Computed values

Cs3Mo2Cl9 (space group #194) / r2SCAN+U+rVV10 / mean local plus induced spin moment per Mo atom: 3 μB
BaEuI2F2 (space group P4mm) / r2SCAN+U / mean local plus induced spin moment per Eu atom: 6.98 μB